Simulation summary

With PBEsol+SOC, we obtain for FeNi2HgN in P4/mmm a density of states within about 0.2 eV of the Fermi level of 0.905 states/eV per atom, a largest spin moment on one atom of 2.239 μB and a largest orbital moment on one atom, in size of 0.072 μB.

With HSE, we obtain for PtPdAgMg in Pmmm a density of states within about 0.2 eV of the Fermi level of 0.300 states/eV per atom, a mean Fermi velocity of 8.311 10⁵ m/s, a shear modulus (Hill average) of 50.14 GPa, a Young's modulus (Hill average) of 133.5 GPa, a Poisson's ratio (Hill average) of 0.332 and a longitudinal speed of sound in a polycrystal of 4.189 km/s.

Calculations on ZrIrAuIn in #216 with optB86b-vdW yield a density of states within about 0.2 eV of the Fermi level of 0.636 states/eV per atom and a mean Fermi velocity of 4.709 10⁵ m/s.

Calculations on Ti<sub>2</sub>Rh in #139 with HSE (remark: doubtful: the average over energy may be far from the value at the Fermi level itself, and can even change the other way) yield a density of states within about 0.2 eV of the Fermi level of 0.327 states/eV per atom.

Calculations on D022 VPd<sub>3</sub> in #139 (+2% biaxial strain in the (001) plane) with HISS (remark: doubtful: the cell isn't fully relaxed) yield a density of states within about 0.2 eV of the Fermi level of 0.265 states/eV per atom, a spin polarisation near the Fermi level of -31.64 %, a largest spin moment on one atom of 2.487 μB, an energy relative to the unstrained cell of 9.053 meV/atom and a mean in-plane stress, positive in tension of 5.259 GPa.

With HSEsol, we obtain for PdAg<sub>4</sub>Sn in #12 a density of states within about 0.2 eV of the Fermi level of 0.248 states/eV per atom.

With GGA-PBEsol, we obtain for TaTiN<sub>2</sub> in #51 (on the lattice of TaMoN2) a density of states within about 0.2 eV of the Fermi level of 0.455 states/eV per atom.

Calculations on Ta<sub>2</sub>WTi in #225 with r²SCAN yield a density of states within about 0.2 eV of the Fermi level of 1.398 states/eV per atom, a Drude plasma energy (mean over directions) of 7.528 eV and a resistivity times mean free path, ρλ (mean over directions) of 4.625 10⁻¹⁶ Ω m².

With GGA-PBEsol, we obtain for hafnium diantimonide in #140 a density of states within about 0.2 eV of the Fermi level of 0.235 states/eV per atom, a shear modulus (Hill average) of 55.06 GPa, a Young's modulus (Hill average) of 139.5 GPa, an elastic constant C11 of 192.5 GPa, an elastic constant C12 of 56.81 GPa and an elastic constant C13 of 65.23 GPa.

Calculations on Ta4Re in R-3m with WC yield a density of states within about 0.2 eV of the Fermi level of 0.884 states/eV per atom.

With GGA-PBEsol, we obtain for SrCuGa in P63/mmc a density of states within about 0.2 eV of the Fermi level of 0.785 states/eV per atom, a Drude plasma energy (mean over directions) of 5.575 eV, a Drude plasma energy (in the basal plane) of 5.900 eV, a Drude plasma energy (along c) of 4.862 eV, a resistivity times mean free path, ρλ (mean over directions) of 10.22 10⁻¹⁶ Ω m² and a resistivity times mean free path, ρλ (in the basal plane) of 9.608 10⁻¹⁶ Ω m².

Calculations on ScTiAg in #129 with GGA-PBEsol yield a density of states within about 0.2 eV of the Fermi level of 1.031 states/eV per atom, a shear modulus (Hill average) of 38.54 GPa, a Young's modulus (Hill average) of 101.8 GPa, an elastic constant C11 of 139.6 GPa, an elastic constant C12 of 51.60 GPa and an elastic constant C13 of 86.52 GPa.

With rev-vdW-DF2, we obtain for Zn<sub>7</sub>P in #225 a density of states within about 0.2 eV of the Fermi level of 0.300 states/eV per atom.

With GGA-PBEsol, we obtain for Mn<sub>2</sub>FePd in #25 (at 4 GPa) (remark: doubtful) a density of states within about 0.2 eV of the Fermi level of 1.068 states/eV per atom, a mean Fermi velocity of 2.624 10⁵ m/s, a spin polarisation near the Fermi level of 14.72 % and a largest spin moment on one atom of 2.109 μB.

With WC, we obtain for Cu<sub>3</sub>Pt in #139 a density of states within about 0.2 eV of the Fermi level of 0.324 states/eV per atom and a mean Fermi velocity of 7.536 10⁵ m/s.

Calculations on MoCu2Al in P4/mmm with GGA-PBEsol yield a density of states within about 0.2 eV of the Fermi level of 0.521 states/eV per atom, a mean Fermi velocity of 3.526 10⁵ m/s, a shear modulus (Hill average) of 84.63 GPa, a Young's modulus (Hill average) of 219.6 GPa, an elastic constant C11 of 259.7 GPa and an elastic constant C12 of 139.1 GPa.

Calculations on TiHf<sub>3</sub>Mo<sub>2</sub>C<sub>3</sub> in #156 with HSE yield a density of states within about 0.2 eV of the Fermi level of 0.519 states/eV per atom.

With PBEsol+SOC, we obtain for CoPdNi<sub>4</sub> in #216 a density of states within about 0.2 eV of the Fermi level of 1.601 states/eV per atom, a largest spin moment on one atom of 1.974 μB and a largest orbital moment on one atom, in size of 0.121 μB.

Calculations on TiMoSi<sub>4</sub> in #22 with r2SCAN+SOC yield a density of states within about 0.2 eV of the Fermi level of 0.301 states/eV per atom.

With r2SCAN+rVV10, we obtain for HfTiMoPd in #216 a density of states within about 0.2 eV of the Fermi level of 0.399 states/eV per atom and a mean Fermi velocity of 4.024 10⁵ m/s.

With optB88-vdW, we obtain for SrAuAs in P-6m2 (on the lattice of SrAuP) a density of states within about 0.2 eV of the Fermi level of 0.164 states/eV per atom.

With OFR2, we obtain for HfTa<sub>2</sub>N in #129 a density of states within about 0.2 eV of the Fermi level of 0.655 states/eV per atom.

With HSE, we obtain for Hf2V3Cu in R-3m (on the lattice of Hf2V3Pt) a density of states within about 0.2 eV of the Fermi level of 0.845 states/eV per atom.

With r²SCAN, we obtain for Y2ScSi6 in P6/mmm (remark: doubtful) a density of states within about 0.2 eV of the Fermi level of 0.550 states/eV per atom.

Calculations on Nb<sub>2</sub>FeMn in #225 with WC yield a density of states within about 0.2 eV of the Fermi level of 0.834 states/eV per atom, a mean Fermi velocity of 3.043 10⁵ m/s, a spin polarisation near the Fermi level of 53.15 % and a largest spin moment on one atom of 1.131 μB.

Calculations on AlB2-type yttrium disilicide (+2.4% uniaxial strain along [1-100]) with SCAN+rVV10 yield a density of states within about 0.2 eV of the Fermi level of 0.501 states/eV per atom, a mean Fermi velocity of 7.433 10⁵ m/s and a uniaxial stress, positive in tension of -2.506 GPa.

Calculations on ordered In<sub>0.6</sub>Ga<sub>0.2</sub>Al<sub>0.2</sub>Sb in #160 with OFR2 yield a density of states within about 0.2 eV of the Fermi level of 0.032 states/eV per atom.

Calculations on Mg<sub>2</sub>IrSi<sub>2</sub> in #127 with r²SCAN yield a density of states within about 0.2 eV of the Fermi level of 0.140 states/eV per atom.

With HSE, we obtain for rock-salt hafnium carbide in #225 (+3% biaxial strain in the (111) plane, other dimensions held) a density of states within about 0.2 eV of the Fermi level of 0.102 states/eV per atom, an energy relative to the unstrained cell of 41.02 meV/atom and a mean in-plane stress, positive in tension of 16.55 GPa.

With TM, we obtain for Ti2NbMoAl4 in Pmmm a density of states within about 0.2 eV of the Fermi level of 0.547 states/eV per atom.

Calculations on TaSi in #62 with r2SCAN+rVV10 yield a density of states within about 0.2 eV of the Fermi level of 0.465 states/eV per atom.

With LAK, we obtain for ScAgSiSn in #47 a density of states within about 0.2 eV of the Fermi level of 0.412 states/eV per atom and a mean Fermi velocity of 6.897 10⁵ m/s.